Computed values

* Mo (space group Im-3m, No. 229), interstitial bromine atom (Br_i), P_HBr = P_H2 = 1 bar, solid solution only, compounds not considered: r2SCAN+rVV10 on rescaled r2SCAN geometries (remark: not checked against measurements; the small cell strains the interstitial, raising its energy) log10 of the solubility in Br atoms per host atom (100 °C) -127.6, log10 of the solubility in Br atoms per host atom (400 °C) -72.7, log10 of the solubility in Br atoms per host atom (800 °C) -47.1
* gas-phase dissociative ionization e⁻ + AlMe2(dmae) → AlMe2⁺ + dmae + 2 e⁻, dmae: 2-dimethylaminoethoxo: r2SCAN-D4//ωB97X-D3(BJ) (remark: not checked against measurements) thermochemical threshold energy at 0 K 11.68 eV